Relaxed structures from a DFT study of an O vacancy near the interface of SiO2 on the polar faces of Al0.25Ga0.75N

They can include metastable forms and reference structures, such as a clean host or a free molecule. Learned potentials proposed many of the starting structures, and made any amorphous part.

A periodic cell (Al40Ga118H12N150O145Si66), relaxed in HSE06:
531
Lattice="11.0371 11.4701 0 -11.9201 11.4701 0 0.8757 -0.6175 24.9292" pbc="T T T"
N -2.98 7.18 0.493
N -9.18 8.84 0.454
N -3.441 18.675 0.471
N -6.854 11.072 0.594
N -2.057 4.174 0.703
N 3.3 5.758 0.72
N 0.185 6.477 0.704
N -6.059 7.936 0.691
N 5.404 7.959 0.667
N 4.648 11.058 0.653
N -2.503 15.622 0.66
N -5.676 16.384 0.744
N 2.854 17.181 0.735
N -0.278 17.905 0.712
N 1.488 11.777 0.812
N 0.619 14.823 0.819
N 5.807 16.369 0.761
N -1.101 1.148 0.939
N 1.05 3.41 0.859
N -0.675 9.56 0.86
N -3.688 10.316 0.856
N 7.791 10.34 0.869
N -10.04 11.889 0.882
N -1.498 12.582 0.891
N -4.676 13.378 0.855
N 6.798 13.388 0.894
N -1.165 21.039 0.85
N 2.354 8.788 0.958
N 3.707 14.145 0.996
N -7.773 14.172 0.955
Ga -7.383 9.305 1.22
Ga -3.874 16.88 1.232
Ga -1.623 19.183 1.23
Ga -0.306 4.728 1.341
Ga -3.44 5.417 1.267
Ga -1.171 7.722 1.253
Ga -4.255 8.508 1.311
Ga 7.214 8.529 1.316
Al -10.424 10.067 1.29
Ga -5.118 11.557 1.349
Ga -8.172 12.326 1.32
Ga -0.746 16.141 1.325
Ga 1.482 18.5 1.275
Ga -2.454 2.412 1.425
Ga 2.808 3.991 1.423
Al 5.026 6.198 1.383
Ga 1.923 7.049 1.401
Ga 4.086 9.304 1.355
Al 1.104 9.995 1.414
Al -1.965 10.839 1.419
Ga 6.362 11.574 1.395
Ga 3.315 12.291 1.363
Al 0.213 13.061 1.416
Ga -2.867 13.844 1.372
Ga 2.361 15.43 1.438
Al 4.581 17.646 1.384
Al 0.599 1.67 1.468
Al 9.495 10.867 1.451
Ga -5.991 14.649 1.492
Ga 5.477 14.647 1.518
N -1.197 7.724 3.232
N -7.367 9.231 3.221
N -3.87 16.922 3.224
N -1.637 19.192 3.207
N 0.667 21.456 3.205
N 0.635 1.654 3.329
N -0.301 4.7 3.29
N -3.437 5.455 3.254
N 5.017 6.23 3.285
N -4.315 8.486 3.26
N 7.171 8.486 3.261
N 4.167 9.243 3.346
N 1.076 10.013 3.321
N -2.031 10.795 3.299
N 9.456 10.801 3.321
N -5.141 11.563 3.296
N 6.35 11.573 3.337
N -8.186 12.329 3.288
N 3.292 12.321 3.325
N 0.213 13.106 3.289
N -2.924 13.869 3.321
N -0.736 16.154 3.269
N 4.57 17.693 3.284
N 1.536 18.486 3.257
N 2.827 4.001 3.359
N 1.966 6.967 3.379
N 8.544 13.885 3.365
N -5.993 14.68 3.404
N 5.477 14.682 3.43
N 2.374 15.469 3.368
Ga 1.043 3.45 3.947
Ga -2.075 4.219 3.934
Ga 0.161 6.478 3.925
Ga -2.96 7.228 3.903
Al -6.05 7.992 3.867
Al 5.448 7.99 3.916
Al 2.396 8.757 3.883
Ga -0.706 9.508 3.901
Ga -3.812 10.279 3.907
Ga 7.671 10.279 3.929
Ga -6.897 11.024 3.915
Ga -9.963 11.804 3.877
Ga 1.515 11.805 3.927
Ga -1.573 12.59 3.909
Ga 9.893 12.602 3.938
Ga -7.783 14.128 3.941
Ga 0.597 14.896 3.935
Ga -2.516 15.674 3.905
Al -5.586 16.451 3.913
Al 5.886 16.452 3.93
Al 2.826 17.222 3.911
Ga -0.27 17.947 3.866
Ga -3.395 18.692 3.889
Al 1.949 20.232 3.883
Ga -1.13 20.972 3.863
Al 3.277 5.741 3.951
Ga 4.597 11.031 3.974
Ga -4.69 13.346 3.954
Ga 6.782 13.356 3.988
Ga 3.69 14.127 3.96
N 3.255 5.747 5.846
N -6.059 8.029 5.778
N 5.438 8.016 5.816
N 2.413 8.74 5.836
N -0.71 9.512 5.843
N -9.975 11.813 5.822
N -1.589 12.583 5.849
N -5.581 16.442 5.81
N 5.89 16.448 5.824
N 2.797 17.228 5.813
N -0.249 17.92 5.841
N -3.386 18.716 5.843
N 1.968 20.211 5.809
N -1.138 20.983 5.81
N 1.004 3.449 5.879
N -2.03 4.218 5.881
N 0.18 6.451 5.889
N -2.953 7.249 5.856
N -3.85 10.312 5.867
N 7.633 10.309 5.885
N -6.874 11.01 5.879
N 4.611 11.021 5.928
N 1.505 11.822 5.861
N 9.886 12.586 5.871
N -4.717 13.31 5.89
N 6.76 13.316 5.921
N -7.795 14.119 5.882
N 3.68 14.125 5.898
N 0.559 14.912 5.868
N -2.47 15.683 5.855
Al 1.937 6.983 6.426
Al -7.33 9.256 6.445
Ga -2.927 13.866 6.443
Al -0.73 16.165 6.442
Al 1.491 18.453 6.416
Ga 0.625 1.627 6.471
Ga 2.79 3.954 6.464
Al -0.29 4.696 6.468
Ga -3.393 5.467 6.522
Ga 5.03 6.241 6.519
Ga -1.178 7.745 6.481
Ga -4.3 8.511 6.495
Ga 7.192 8.506 6.51
Al 4.152 9.253 6.458
Ga 1.063 10.03 6.459
Ga -2.046 10.787 6.452
Ga 9.441 10.783 6.45
Al -5.148 11.559 6.474
Al 6.337 11.563 6.502
Ga -8.213 12.312 6.473
Ga 3.266 12.319 6.502
Ga 0.178 13.097 6.481
Ga 8.55 13.872 6.465
Ga -6.011 14.657 6.479
Ga 5.462 14.663 6.496
Ga 2.342 15.431 6.454
Ga -3.828 16.932 6.508
Ga 4.575 17.722 6.501
Ga -1.607 19.212 6.453
Ga 0.621 21.505 6.45
N -0.291 4.662 8.35
N 1.935 6.958 8.336
N -0.733 16.136 8.328
N 1.492 18.432 8.321
N 0.655 1.577 8.415
N 2.814 3.914 8.395
N -1.202 7.77 8.424
N -7.295 9.231 8.358
N 4.188 9.231 8.374
N -10.407 10.095 8.415
N 1.069 10.095 8.428
N -2.039 10.771 8.388
N 9.447 10.767 8.386
N -5.156 11.578 8.371
N 6.329 11.579 8.395
N -8.243 12.354 8.428
N 0.208 13.051 8.422
N -2.937 13.855 8.364
N 8.542 13.856 8.382
N -6.048 14.697 8.434
N 5.428 14.7 8.449
N 2.37 15.391 8.39
N -1.637 19.24 8.4
N -3.44 5.444 8.474
N -6.414 6.247 8.494
N 5.071 6.243 8.506
N -4.342 8.483 8.461
N 7.146 8.481 8.471
N 3.235 12.358 8.452
N -3.878 16.913 8.462
Ga 0.121 6.461 8.941
Ga 2.388 8.762 8.909
Al -7.797 14.145 8.933
Al 3.678 14.15 8.943
Ga -0.32 17.931 8.93
Ga 1.946 20.232 8.905
Ga 1.037 3.388 9.04
Ga -2.059 4.165 9.023
Ga 3.284 5.681 9.027
Ga -3.818 10.283 8.998
Ga 7.667 10.282 9.005
Ga -6.913 11.04 9.015
Ga 4.568 11.04 9.027
Al -9.959 11.839 9.04
Al 1.515 11.839 9.049
Ga -1.609 12.573 8.971
Ga 9.875 12.572 8.971
Ga -4.706 13.378 9.01
Ga 6.772 13.382 9.026
Ga 0.593 14.862 9.035
Ga -2.499 15.634 9.008
Ga 2.84 17.154 9.025
Ga -2.964 7.24 9.11
Al -6.052 8.008 9.146
Ga -0.698 9.539 9.077
Al -5.592 16.419 9.133
Al 5.881 16.423 9.137
Ga -3.398 18.707 9.101
Ga -1.136 21.006 9.069
Al 5.43 8.006 9.152
N 2.363 8.687 10.845
N -7.83 14.193 10.769
N 3.645 14.198 10.778
N 1.921 20.158 10.841
N -2.044 4.104 10.932
N 0.158 6.484 10.867
N -3.784 10.289 10.915
N 7.699 10.29 10.921
N -1.622 12.586 10.873
N 9.861 12.585 10.873
N -2.486 15.573 10.919
N -0.283 17.954 10.854
N 0.993 3.306 10.985
N 3.207 5.721 11.009
N -2.945 7.24 11.049
N -6.946 11.018 11.003
N 4.532 11.021 11.016
N -9.926 11.856 10.993
N 1.548 11.857 11.001
N -4.664 13.381 10.959
N 6.814 13.384 10.975
N 0.549 14.779 10.98
N 2.764 17.193 11.009
N -3.38 18.708 11.041
N -6.135 8.076 11.138
N 5.347 8.076 11.143
N -0.651 9.578 11.077
N -5.605 16.399 11.096
N 5.871 16.401 11.099
N -1.089 21.046 11.069
Al 1.881 6.953 11.155
Al 1.437 18.423 11.158
Ga -0.28 4.671 11.524
Ga -2.046 10.83 11.533
Ga 9.438 10.829 11.532
Ga -5.127 11.58 11.509
Ga 6.353 11.581 11.515
Ga -8.115 12.466 11.483
Ga 3.358 12.468 11.488
Al -2.899 13.837 11.541
Al 8.582 13.837 11.548
Ga -0.723 16.142 11.516
Al 0.55 1.536 11.553
Ga 2.752 3.891 11.639
Al -7.535 9.331 11.646
Al 3.943 9.331 11.648
Ga -10.3 10.047 11.555
Ga 1.178 10.045 11.563
Al 0.104 13.008 11.554
Ga -6.097 14.547 11.563
Ga 5.378 14.55 11.575
Ga 2.306 15.362 11.643
Ga -3.32 5.404 11.663
Ga -1.144 7.736 11.737
Ga -4.261 8.54 11.68
Ga 7.222 8.538 11.677
Ga -3.759 16.873 11.653
Ga -1.583 19.205 11.731
Ga 4.971 6.215 11.795
Ga 4.53 17.686 11.797
O -6.843 13.445 13.014
O 4.622 13.455 13.029
O -8.792 9.713 13.104
O 2.672 9.715 13.102
O 0.232 0.938 13.167
H 2.809 3.787 13.162
O -0.221 12.418 13.168
O -2.619 13.602 13.233
O 8.874 13.598 13.237
H 2.355 15.253 13.166
H -1.374 19.319 13.25
O -0.116 5.139 13.262
H -0.943 7.847 13.257
O -4.999 11.393 13.28
O 6.492 11.394 13.284
O -0.558 16.617 13.253
O -2.804 5.238 13.382
O -3.962 8.916 13.448
O 7.528 8.912 13.445
O -3.245 16.714 13.372
O 4.948 6.06 13.625
O 4.528 17.525 13.627
O -2.412 11.041 13.722
O 9.079 11.034 13.72
Si -1.638 12.55 13.942
Si 9.853 12.543 13.942
Si -3.994 10.408 14.029
Si 7.496 10.403 14.026
Si -1.417 5.227 14.191
Si -1.858 16.702 14.183
Si -6.73 13.728 14.624
Si 4.743 13.73 14.639
O 3.229 7.681 14.671
Si -8.49 9.263 14.685
Si 2.979 9.265 14.68
O 2.818 19.155 14.66
O -5.566 14.877 14.772
O 5.912 14.874 14.785
O -7.115 10.041 14.942
O 4.37 10.025 14.911
Si 4.11 6.346 14.968
Si 3.681 17.811 14.966
O -8.216 14.153 15.1
O 3.268 14.164 15.145
O -1.33 3.995 15.228
O 2.985 5.2 15.243
O -1.418 6.54 15.176
O -1.774 15.469 15.217
O 2.538 16.678 15.211
O -1.86 18.013 15.171
O -0.859 1.446 15.478
O -4.576 10.472 15.549
O 6.91 10.465 15.545
O 5.149 12.468 15.547
O -1.312 12.923 15.477
O -6.323 12.481 15.551
O 1.138 3.216 15.678
O 0.694 14.69 15.675
Si 2.676 3.711 15.797
O -9.631 9.527 15.803
O 1.841 9.559 15.794
Si 5.364 10.9 15.835
Si 2.226 15.205 15.804
O -3.757 5.572 15.901
Si -6.117 10.915 15.858
O -4.203 17.045 15.889
Si -0.426 2.936 16.005
Si -0.87 14.413 16
Si -4.824 15.53 16.065
Si 6.658 15.527 16.075
O -6.468 6.536 16.35
O 5.017 6.556 16.336
Si -2.564 6.652 16.289
Si -3.01 18.122 16.281
O -2.876 8.247 16.526
O 8.601 8.247 16.52
O -0.612 9.671 16.625
O -1.032 21.093 16.648
O -3.802 14.472 16.732
O 7.682 14.466 16.732
Si 0.913 9.386 17.128
O -6.015 15.716 17.15
O 5.472 15.708 17.167
Si 0.497 20.836 17.151
Si -2.048 9.386 17.343
Si 9.439 9.369 17.349
O 4.893 10.545 17.33
O 2.989 3.708 17.361
O -6.585 10.585 17.361
O 2.505 15.266 17.371
O -0.873 3.028 17.571
O -2.921 10.725 17.634
O 8.588 10.724 17.629
O -1.317 14.516 17.566
Si 5.548 5.736 17.664
O -2.046 6.163 17.744
Si 5.117 17.199 17.681
O -2.501 17.632 17.738
O 0.987 7.904 17.835
O 0.61 19.384 17.911
Si -2.428 2.946 18.069
Si -2.87 14.424 18.067
O -10.07 10.511 18.217
O 1.393 10.497 18.228
O 6.87 6.25 18.505
O -4.591 6.251 18.505
Si 3.073 4.568 18.701
O 4.329 5.596 18.708
Si 2.651 16.051 18.749
O 1.736 5.473 18.847
O -1.623 8.911 18.836
O 3.923 17.06 18.751
O -2.086 20.359 18.848
Si -3.077 5.754 18.923
Si -6.567 11.023 18.915
Si 4.919 10.978 18.882
O -3.056 13.047 18.865
O 8.404 13.04 18.865
Si -3.531 17.228 18.919
Si -3.476 11.502 18.965
Si 8.006 11.491 18.956
O 1.359 16.995 18.988
O -2.914 4.144 19.061
O 4.033 12.322 19.087
O -7.462 12.365 19.121
O -3.365 15.618 19.061
Si 1.315 7.002 19.164
O -5.046 11.414 19.202
O 6.438 11.364 19.178
Si 0.914 18.521 19.278
Si -10.269 11.075 19.735
O 3.312 3.422 19.802
O 2.623 7.69 19.821
O -7.055 9.74 19.8
O 4.435 9.677 19.75
Si 1.235 11.015 19.773
O 2.872 14.84 19.781
O 2.05 1.156 19.928
O 1.701 12.536 20.044
O 2.14 19.273 20.012
Si -8.399 13.315 20.061
Si 3.154 13.28 20.073
O 0.08 6.876 20.23
Si -1.546 9.831 20.175
Si 9.921 9.827 20.174
O 11.159 10.848 20.155
O -0.305 10.851 20.189
O -2.59 6.467 20.283
O -2.836 10.778 20.266
O 8.635 10.778 20.267
O -3.047 17.95 20.276
O -0.374 18.354 20.272
Si 3.259 8.948 20.61
Si -8.24 9.102 20.711
O 2.095 10.069 20.763
O -9.37 10.254 20.793
Si -1.307 7.112 21.034
Si -1.772 18.592 21.043
O -1.457 8.701 21.303
O -1.91 20.182 21.316
O 3.986 13.394 21.447
O -7.681 13.356 21.503
O 5.324 11.235 22.149
O -6.086 11.3 22.108
O -7.861 8.673 22.236
O -1.378 6.483 22.556
Si -6.736 12.67 22.591
Si 4.845 12.691 22.599
O -1.884 17.965 22.565
Si 3.133 8.197 22.87
O 1.805 7.324 23.079
O 5.977 8.692 23.092
O 5.451 4.621 23.218
O -5.374 8.649 23.173
O 0.029 4.358 23.321
O 2.771 4.711 23.337
O 1.198 11.771 23.324
O 6.071 13.454 23.343
O 4.917 15.665 23.256
O -0.466 15.808 23.253
O 1.118 18.784 23.257
O -1.239 1.983 23.378
O -2.661 4.185 23.425
O -4.102 6.25 23.397
O 7.354 6.346 23.38
O -1.517 13.373 23.361
O -5.652 13.593 23.358
O -3.144 15.479 23.36
O 2.319 16.162 23.365
O 1.547 0.88 23.521
O 4.432 6.894 23.515
Ga -5.468 10.391 23.531
O -2.799 8.307 23.582
O 8.647 8.398 23.568
O 3.013 9.689 23.561
O -1.156 10.285 23.635
Ga 5.979 10.419 23.61
O 10.311 10.389 23.629
O -3.718 10.902 23.595
O 7.726 10.939 23.622
O 4.227 18.084 23.555
Si 2.258 19.852 23.562
Ga 1.24 5.654 23.684
Si -2.534 6.72 23.677
O -9.48 9.861 23.694
O -7.802 12.106 23.742
Ga 6.602 15.226 23.737
Ga -4.923 15.286 23.725
Ga 0.761 17.046 23.687
Si -3.004 18.293 23.678
Si -1.233 3.52 23.818
Si -5.338 7.245 23.846
Si 6.1 7.324 23.841
Ga -0.524 11.964 23.84
O 3.704 12.287 23.753
Si -1.681 14.913 23.77
Ga -0.203 0.627 23.89
Si 4.155 5.213 23.879
Si 3.768 16.546 23.865
Si -2.629 9.83 24.017
Si 8.847 9.908 24.035
Si 2.522 11.199 23.98
Si -9.214 11.41 24.057
H 1.563 14.244 24.728
H 1.947 2.772 24.765
H 0.185 9.025 24.769
H -3.833 12.722 24.762
H 7.626 12.735 24.8
H -0.339 20.525 24.761
H 4.642 13.544 24.911
H -6.787 13.587 24.87
